According to r²SCAN, Nb₃VMn₈ (P1) has a largest sphere-integrated spin magnetic moment of 3.02 μ_B.
At the r2SCAN+rVV10 level, GdSeI (Pmmn) shows a largest sphere-integrated spin magnetic moment of 6.99 μ_B.
At the r2SCAN+rVV10 level, K₂TcBr₄Cl₂ (C2/m) shows a largest sphere-integrated spin magnetic moment of 2.07 μ_B.
At the r²SCAN level, Zr₃MnRu₄ (P4/mmm) shows a largest sphere-integrated spin magnetic moment of 3.91 μ_B.
According to r2SCAN+U+rVV10, BaMnSn₂F₈ (P1̄) has a largest sphere-integrated spin magnetic moment of 4.19 μ_B.
According to r2SCAN+U+rVV10, Tl₃In₃CrBr₈ (C2/m) has a largest sphere-integrated spin magnetic moment of 3.60 μ_B.
According to r2SCAN+U+rVV10, Rb₂AgVBr₆ (C2/m) has a largest sphere-integrated spin magnetic moment of 1.87 μ_B.
At the r2SCAN+rVV10 level, Hf₄Fe₂Bi₅ (P2/m) shows a largest sphere-integrated spin magnetic moment of 1.47 μ_B.
According to r²SCAN, U3Cu3Sn4 (I-43d) has a largest sphere-integrated spin magnetic moment of 2.39 μ_B, an average spin splitting in the highest 1 eV of occupied states of 0.025 eV, a mean spin-splitting energy over the first 1 eV of the unoccupied bands of 0.051 eV and a stabilization energy of the best altermagnetic state over the best competing magnetic state of 3.0 meV per magnetic atom.
At the r2SCAN+rVV10 level, Rb₂CoPt₂Se₄ (C2/m) shows a largest sphere-integrated spin magnetic moment of 1.11 μ_B.
According to r2SCAN+U, Li₅PuO₅ (C2/m) has a largest sphere-integrated spin magnetic moment of 2.72 μ_B.
According to r²SCAN, TiMnIrGa (I4̄m2) has a largest sphere-integrated spin magnetic moment of 3.70 μ_B.
According to r2SCAN+U, PbFe₂V₂O₈F₂ (C2/m) has a largest sphere-integrated spin magnetic moment of 4.02 μ_B and a stabilization energy of the best altermagnetic state over the best competing magnetic state of -0.3 meV per magnetic atom.
At the r2SCAN+U level, TiV₅(PO₄)₆ (P1) shows a largest sphere-integrated spin magnetic moment of 2.16 μ_B.
According to r²SCAN, Ni2Pt6Au (C2/m) has a largest sphere-integrated spin magnetic moment of 1.21 μ_B.
At the r²SCAN level, CaCo6As4 (P-6m2) shows a largest sphere-integrated spin magnetic moment of 1.08 μ_B.
At the r2SCAN+U+rVV10 level, ordered Rb₀.₅Na₀.₅FeBr₄ (C2/m) shows a largest sphere-integrated spin magnetic moment of 3.89 μ_B.
According to r²SCAN, BaFe₃Sn₆ (Cmcm) has a largest sphere-integrated spin magnetic moment of 2.49 μ_B and a stabilization energy of the best altermagnetic state over the best competing magnetic state of -152 meV per magnetic atom.
At the r2SCAN+U level, NaScNp₂O₈ (Cmmm) shows a largest sphere-integrated spin magnetic moment of 0.96 μ_B.
At the r2SCAN+U level, MgFeGeO4 (Imma) shows a largest sphere-integrated spin magnetic moment of 3.47 μ_B and a stabilization energy of the best altermagnetic state over the best competing magnetic state of -6.4 meV per magnetic atom.
According to r2SCAN+rVV10, FeVTe₃ (P2₁/m) has a largest sphere-integrated spin magnetic moment of 3.04 μ_B.
At the r²SCAN level, V₅Ga (Cmmm) shows a largest sphere-integrated spin magnetic moment of 1.36 μ_B.
According to r²SCAN, Mo4Fe3 (P6/mmm) has a largest sphere-integrated spin magnetic moment of 2.38 μ_B.
According to r2SCAN+rVV10, Zr₃TeBr₇ (P3m1) has a largest sphere-integrated spin magnetic moment of 0.54 μ_B.
At the r²SCAN level, V₄Ir₅Al (P4/mmm) shows a largest sphere-integrated spin magnetic moment of 0.76 μ_B.
At the r²SCAN level, YbRh3C (Pm-3m) shows a largest sphere-integrated spin magnetic moment of 0.60 μ_B.
At the r²SCAN level, EuRhGe₃ (I4mm) shows a largest sphere-integrated spin magnetic moment of 6.76 μ_B.
At the r²SCAN level, Sc₄Ga₃ (R3̄) shows a largest sphere-integrated spin magnetic moment of 0.53 μ_B.
According to r²SCAN, V₃Ru₃Ir₂ (Pmmm) has a largest sphere-integrated spin magnetic moment of 0.58 μ_B.
At the r²SCAN level, K₃NpMo₂O₁₀ (P1̄) shows a largest sphere-integrated spin magnetic moment of 1.56 μ_B.
At the r²SCAN level, Ti₄MnPd₃ (P4/mmm) shows a largest sphere-integrated spin magnetic moment of 0.86 μ_B.
At the r²SCAN level, K₄U₃TiN₈ (C2) shows a largest sphere-integrated spin magnetic moment of 0.86 μ_B.